| Formula | Space group | System | Theory | Remark | Result |
|---|---|---|---|---|---|
| gas-phase TS for protolytic formation of In(CH3CH2O)(CH3)2 from In(CH3)3 and CH3CH2OH with release of CH4 | - | on the S = 0 spin surface | ωB97X-D3(BJ) | - | magnitude of ν_imag 1348 cm⁻¹; net Hirshfeld charge on the first reactant moiety 0.09 e |
| cubic CaF2 | - | Ga interstitial defect, minimum-energy geometry along the jump path | r²SCAN | a rival form or path lies close; not checked against measurements | V_rel (q = +1, EF = VBM) 20.5 Å3; V_rel (q = +1, EF = CBM) 31.3 Å3 |
| Ru | P63/mmc | cleavage through a sheet of Os on Ru sites in the (0001) plane, 3.95 Os per nm² or 1 per 4 primitive cells of the plane, neutral cell, cut between atomic planes 2.13 Å apart, with Os on the relaxed surface after cleaving | r²SCAN | - | Bader charge on Os -0.18 e; shortest osmium-ruthenium distance 2.562 Å; z(Os) − z(topmost host atom) -0.03 Å |
| beta-Ga2O3 | - | complex formed by Li at the Ga position and a H interstitial defect, Ga site, CN = 4 (O), d_avg = 1.84 Å, M = 1 μB (q = 0), 0 μB (q = -1) | HSE06 | such values missed their lab check | emission FWHM at 0 K for electron capture in charge state 0 0.62 eV |
| OH-covered a-InGaZnO4 with 6.9 OH nm⁻² | - | reaction O-TaCl4* + H2O → O-TaCl3(OH)* + HCl (co-reactant's ligand exchange; following O-H* + TaCl5 → O-TaCl4* + HCl; the grafted Ta is bonded to one O and one OH of the surface), lateral cell area of 1.16 nm² | RPBE//r2SCAN+rVV10 | r2SCAN+rVV10 missed its lab check on barriers; a higher saddle may lie on the way; one patch of a glass that a learned potential made | ΔETS with reactants at infinite separation as reference 0.54 eV; barrier of the reverse reaction, largest rise from a local minimum to a saddle point 0.55 eV |
| amorphous In-Ga-Zn-O (In:Ga:Zn = 1:3:2) | - | Ga atom (bonded to 4 O at 1.85 to 1.92 Å), defect-free, melt-quenched sample 8 | r2SCAN with semicore states | such values missed their lab check; a learned potential made the glass | gallium-71 quadrupolar coupling C_Q -18.0 MHz |
| clean Si(001)-2×1, with its top layer of As | - | neutral Sn atom on Si's site, 2.36 nm² cell | r2SCAN+rVV10 | this method missed its lab check; includes a rearrangement of the surface | segregation energy from layer 9 to layer 3 (beneath a dimer row), negative if favorable 0.30 eV |
| alpha-Al2O3 | R-3c | Mg on Al's site next to N on O's site, charge 0, spin 1, about C1 symmetry, nucleus: Al with 5 O at 1.80 to 1.94 Å and 1 N at 2.25 Å, 2.25 Å from the atom with the most spin | DD-PBE0 on HSE06 geometries | the isotropic part lacks core polarization | isotropic component of the aluminum-27 hyperfine interaction -11.0 MHz; b(²⁷Al) = (A∥ − A_iso)/2 2.27 MHz |
| clean Ir(100) surface after uptake of 27.2 O atoms/nm² | - | reaction 1/2 O2(g) → O(surface), A = 1.18 nm² per surface cell | r2SCAN+rVV10 | this method missed its lab check; a rebuilt layer, which a real surface needn't reach | average ΔE of reaction over the coverage range from zero to the present coverage -1.37 eV; avg. reaction energy, initial coverage 20.4 nm⁻², final coverage as stated -1.23 eV |
| amorphous In2O3 | - | O atom (of a hydroxyl; neighbours In at 2.11 Å (which has 5 O), In at 2.25 Å (4 O), In at 2.46 Å (5 O); H at 1.027 Å; 1.03 Å from the defect) at interstitial H (charge -1; as a hydroxyl; nearest metals In at 2.5 Å, In at 2.7 Å, In at 2.8 Å, In at 2.9 Å and In at 2.9 Å) | r²SCAN | such values missed their lab check; a learned potential made the glass; it may ionize in a larger cell; metals trap two of the electrons, and in HSE06 such forms are almost never as stable as charge +1; includes a lasting rearrangement of the glass; the sign means little, as η is near 1 | electric quadrupole coupling constant C_Q of the O-17 nucleus -3.09 MHz; asymmetry parameter η of the electric field gradient tensor 0.94 |
| Ag3Sn | Pmmn | D0a structure, axes b < c < a, in tension along [001], other stresses relaxed | RPBE | the same calculation in r2SCAN missed its lab check; in r2SCAN an instability sets in before the peak | ideal tensile strength (ITS, first local maximum in true stress) 3.85 GPa |
| gas-phase ligand exchange MoHCp(CO)3 + AlCl3 → MoHCl(CO)3 + AlCpCl2 | - | - | ωB97M-V//ωB97X-D3(BJ) | - | κ_Eck at 100 °C for the highest-lying TS 1; κ_Eck at 200 °C for the highest-lying TS 1; κ_Eck at 300 °C for the highest-lying TS 1; κ_Eck at 400 °C for the highest-lying TS 1 |
| cubic ZnTe | - | Nb at the Zn position | HSE06 | a further charge may be stable | max. stable charge state q 1 e |
| diffusion of the pair of substitutional S and a vacancy on Si sites along the coincidence interface of tetragonal MoSi2(110) with Ru(0001) | - | 7:19 coincidence cell, rotation angle 4.2°, Ru strained by 1.6% and 1.3% | r²SCAN | this method missed its lab check; an idealized interface | energy change on moving the defect from bulk MoSi2 to the boundary (negative if energetically favourable) -1.00 eV |
| ScAl | Pm-3m | He trapped at a vacancy of Sc, He next to 8 Al and 6 Sc | r2SCAN+rVV10 on rescaled r2SCAN geometries | not checked against measurements | binding energy Eb between the vacancy and the He interstitial (zero-point vibrations omitted, positive if binding is favourable) 1.76 eV; energy released when the vacancy captures an interstitial He atom (positive if exothermic, with r²SCAN zero-point correction) 1.78 eV |
| amorphous In-Ga oxide (In:Ga = 1:1) | - | Ga atom (with a share of the trapped electrons; neighbours O at 1.84, 1.92 and 1.96 Å; nearest metal In at 2.62 Å; 1.5 Å from the defect) at an O vacancy holding one H (charge -1; as H on metal; the missing O was bonded to 2 In and 1 Ga; nearest metals Ga at 1.5 Å, In at 1.8 Å, In at 2.3 Å, Ga at 3.0 Å and Ga at 3.3 Å) | r2SCAN ΔSCF | not checked against measurements; a learned potential made the glass; it may ionize in a larger cell; metals trap two of the electrons, and in HSE06 such forms are almost never as stable as charge +1; without the cell's charged background, about 0.2 eV higher per unit of positive charge | Ga 2p core-level shift (CLS) from the mean Ga binding energy in the pristine film -0.45 eV |
| the product complex of the gas-phase protolysis Cu(hfac)(cod) + HI → Cu(cod)I + Hhfac | - | singlet; Hhfac: hexafluoroacetylacetone (enol), cod: 1,5-cyclooctadiene, hfac: hexafluoroacetylacetonate | ωB97X-D3(BJ) | - | Cu-O bond length (bond that breaks during the reaction) 2.24 Å; Mayer bond order of the reaction's scissile Cu–O bond 0.13; H-I bond length (bond that breaks during the reaction) 2.57 Å; Mayer bond order of the reaction's scissile H–I bond 0.17; r_Cu–I (bond formed during the reaction) 2.49 Å; Mayer bond index of the Cu-I bond that the reaction creates 0.77 |
| amorphous SiO2 with 4.1 OH per nm² | - | C atom (in a molecule with no bond to the surface; bonded to 3 H and C; one of 2 alike) of intact adsorbed iPrOH, coverage 0.69 per nm² | PBEsol ΔSCF on r2SCAN+rVV10 geometries | not checked against measurements; one small patch, and a learned potential made the glass; the surface is metastable, as it has a lower form | core-level C 1s binding-energy shift relative to C bonded to 3 H and C in gaseous iPrOH, a mean over 2 such atoms -0.59 eV |
| reaction IrCl(CO)3* → IrCl(CO)2* + CO* on Si-terminated IrSi(011) (axes b < a < c) precovered with 3.8 N(CH3)2 per nm² | - | lateral cell area: 1.57 nm² | harmonic transition-state theory on rev-vdW-DF2 | this method missed its lab check on clean surfaces' barriers; the saddle has no imaginary mode on a rigid slab; any barrier to entering the layer is left out; may be too fast, as any rise to the separated fragments isn't counted | common logarithm of the reaction probability per surface collision from the gas phase at 300 °C, layer blocking not included 0.0 |
| tetragonal SrTiO3 | - | Ir at the Ti position, charge 0, spin 1/2, about C1 symmetry, nucleus: Ti with 6 O at 1.88 to 2.03 Å, 3.91 Å from the atom with the most spin, mean of 2 alike | r2SCAN on HSE06 geometries | hardly checked against measurements for such a metal; some of the distortion may be the host's own; in a test radical the isotropic part was over 25% off the all-electron value | ⁴⁷Ti Fermi contact term a_iso 0.96 MHz; dipolar hyperfine constant T for ⁴⁷Ti (A∥ = a_iso + 2T) 0.14 MHz |
| ZnF2(110) | - | reaction Zn* + en(g) → Zn(en)* (en = ethylenediamine) at a top Zn atom (originally bonded to 5 F), 1.65 nm² cell | rev-vdW-DF2//r2SCAN+rVV10 | not checked against measurements | energy change on ligand uptake -2.78 eV |
| Al | Fm-3m, no. 225 | randomly distributed Br_Al substitutional defects, c = 5.8/100 per lattice site, no phonons, direction-averaged | PBEsol + Kubo-Greenwood | the lattice partly rebuilt itself on relaxing; a cell changed shape, which a film might not allow | residual electrical resistivity 23.9 μΩ cm; ratio of residual resistivity ρ0 to defect content 4.1 μΩ cm per % of sites |
| 4H-SiC | P63mc, no. 186 | complex formed by antisite C on the Si sublattice and Cl at the C position, C_h–Si_k site pair, total magnetization 0 μ_B (q = +1) and 1 μ_B (q = 0) | r²SCAN | depends on the cell's size; such values missed their lab check | reorganisation energy λ for q = +1, starting at the q = 0 equilibrium geometry 0.72 eV; HR factor, q = +1, starting at the q = 0 geometry 13; effective harmonic phonon energy of the q = +1 potential energy curve in the +1/0 configuration coordinate diagram 51 meV; effective harmonic phonon energy of the q = 0 potential energy curve in the +1/0 configuration coordinate diagram 46 meV; free-to-bound emission linewidth at 0 K (hole capture in charge state 0) 0.46 eV |
| Bi3SbTe6 | R-3m | C on Te's site, an ordered alloy, on the 6c site with 3 Bi neighbours at a mean 3.07 Å, with the pure elements as reservoirs | rev-vdW-DF2 with HSE06 band edges | a lower state may be missing; not checked against measurements | E_form (EF at midgap) 4.57 eV; energetically most favorable charge state, Fermi level halfway between VBM and CBM -2 e |
| hydroxylated bixbyite Y2O3(111), with 3.1 bridging OH per nm² | - | etch step *Y + *OH + HF(g) + H2O(g) → *Y-F + H2O(g) + H2O(g) (HF turning OH into H2O, with H2O as the proton's relay), A = 1.94 nm² per surface cell | r2SCAN+rVV10 | - | r(Y-F) at the TS, bond formed 2.57 Å; O-H distance at the transition state (a bond that the reaction forms, shorter of two) 1.37 Å; O-H distance at the transition state (a bond that the reaction forms, longer of two) 1.47 Å; interatomic F-H distance in the activated complex (bond cleaved by the reaction) 1.00 Å; interatomic O-H distance in the activated complex (bond cleaved by the reaction) 1.10 Å; length of the shortest of 3 scissile O-Y bonds in the transition-state geometry 2.61 Å |
| substitutional carbon defect (C_Si) near the SiO2-on-SiC interface (4H polytype, (11-20) plane) | - | distance to interface 2 = 2.0 Å, in a-SiO2, nearest neighbors 1 × C, 3 × O | r²SCAN | one site in one model; one charge is only metastable; includes a wider rearrangement of the stack; not converged with the cell's size; its depth differs with its charge; the same calculation in HSE06 missed its lab check | (0/-1) charge transition level above the VBM of 4H-SiC 2.68 eV; (-1/-2) charge transition level above the VBM of 4H-SiC 2.64 eV |
| SiH4 on Si-terminated TaSi2(10-12) with 7.9 Br atoms per nm² preadsorbed | - | lateral cell area: 1.53 nm² | optB88-vdW//rev-vdW-DF2 | the layer has a lower arrangement that the search missed; may include a further rebuilding of the surface; a rough estimate, and no saddle; the path's top lies elsewhere | energy cost of forcing the molecule through the layer, with respect to the gas 1.39 eV |
| monoclinic ZrO2 | P21/c, no. 14 | complex formed by Mg at the Zr position and N at the O position, charge +2, spin 1/2, on the O site with 3 Zr at a mean 2.09 Å, about C1 symmetry, nucleus: O with 1 N at 1.31 Å and 2 Zr at 2.17 to 2.47 Å, 1.31 Å from the atom with the most spin | r2SCAN on HSE06 geometries | - | ¹⁷O nuclear quadrupole coupling e²Qq/h -11.3 MHz; atomic spin population (Voronoi partitioning) 0.211 electrons |
| an adlayer of MoO2 on Mo(111) | - | 1.2 nm² cell | rev-vdW-DF2 | - | electron work function at a surface coverage of 11.6 nm⁻² 6.16 eV; layer-averaged Bader charge of the adsorbates at a surface density of 11.6 nm⁻² -0.36 e |
| amorphous In-Ga-Zn oxide (In:Ga:Zn = 4:1:1) | - | O atom (bonded to 2 In and 1 Ga; 3.15 Å from the defect) at an O vacancy (charge 0; the missing O was bonded to 2 In, 1 Ga and 1 Zn; nearest metals Zn at 1.7 Å, Ga at 2.0 Å, In at 2.4 Å, In at 2.6 Å and Ga at 3.2 Å) | LAK on r2SCAN geometries | such values missed their lab check; a learned potential made the glass | electric quadrupole coupling constant C_Q of the O-17 nucleus 5.07 MHz |
| O-vacancy defect near the interface of an amorphous La2O3 film on amorphous HfO2 | - | 4.9 Å from interface 1 in a-La2O3, coordinated by 4 La | HSE06 | one site in one model; the defect moves or rebonds away from this site | spin-only total magnetic moment of the supercell, charge state +2 0.00 μ_B; minimum lanthanum–lanthanum separation across the vacancy in the +2 charge state 3.79 Å |
| Cl substituting for O in a stack of a-HfO2 and a-SiO2 between TiN(001) electrodes, with 1.7 extra O per nm² | - | 11.3 Å from the electrode's outer plane at interface 1 (with the amorphous HfO2) and 0.9 Å from the boundary between the oxides, in the amorphous HfO2, at a site bonded to 3 Hf, 8.6×10¹³ per cm² | LAK | one site in one model | charge state adopted at the electrode's Fermi energy 1 e; number of electrons donated to the metal gate by the defect, Bader partitioning 0.44; qB(Cl), the net Bader charge -0.75 e |